| Crystal | Space group | System | Method | Remark | Result |
|---|---|---|---|---|---|
| Co3NiGeSi3 | R3 | (0001) plane strained biaxially by -1% | GFN1-xTB (tight binding) | - | strain energy per atom 1.565 meV atom⁻¹; average in-plane stress (σ_xx + σ_yy)/2 (tensile > 0) -2.187 GPa |
| Ga7AlP3As5 | Cm | (001) plane strained biaxially by +1.6% | DFT-PBEsol | - | strain energy per atom 4.398 meV atom⁻¹; average in-plane stress (σ_xx + σ_yy)/2 (tensile > 0) 2.167 GPa |
| HfTiVN3 | P3m1 | (10-10) plane strained biaxially by -1.6% | DFT-r2SCAN | doubtful | strain energy per atom 9.487 meV atom⁻¹ |
| InGa3Te4 | P3m1 | -2% [1-100] uniaxial strain | PBE+D3(BJ) | - | strain energy per atom 2.403 meV atom⁻¹; applied uniaxial stress (σ > 0 for tension) -1.202 GPa |
| ZrSi2O6 | C2 | +1% [100] uniaxial strain | RPBE | - | strain energy per atom 0.346 meV atom⁻¹; applied uniaxial stress (σ > 0 for tension) 0.661 GPa |
| ZrTi3O8 | C2/m | (001) plane strained biaxially by -2% | PET-MAD-S 1.6 (machine-learned potential) | - | strain energy per atom 8.664 meV atom⁻¹; average in-plane stress (σ_xx + σ_yy)/2 (tensile > 0) -6.298 GPa |
| MoSe2 | - | free-standing 2D crystal, +1.2% in-plane uniaxial strain perpendicular to the shortest lattice vector | SevenNet-0 (machine-learned potential) | - | strain energy per atom 0.900 meV atom⁻¹; uniaxial stress (tension positive) 0.759 N/m |
| Au3Ag4In5 | Cm | (010) plane strained biaxially by -0.75% | DFT-r2SCAN | doubtful | strain energy per atom 0.929 meV atom⁻¹ |
| L12 Fe3Pt | - | (001) biaxial strain, ε_∥ = +2%, ε_⊥ = 0 | DFT-r2SCAN | doubtful | strain energy per atom 11.07 meV atom⁻¹ |
| Ga4TeSe2S | P3m1 | +3% biaxial strain in the (0001) plane, other dimensions held | PET-MAD-S 1.6+D3(BJ) (machine-learned potential) | - | strain energy per atom 15.19 meV atom⁻¹; average in-plane stress (σ_xx + σ_yy)/2 (tensile > 0) 3.075 GPa |
| CsMgF3 | Pm-3m | +1.5% uniaxial strain along [111] | MACE-MPA-0 (machine-learned potential) | - | strain energy per atom 1.149 meV atom⁻¹; applied uniaxial stress (σ > 0 for tension) 1.599 GPa |
| In4TeSeS2 | - | free-standing 2D crystal, -1% in-plane uniaxial strain perpendicular to the shortest lattice vector | SevenNet-0 (machine-learned potential) | - | strain energy per atom 0.384 meV atom⁻¹; uniaxial stress (tension positive) -0.343 N/m |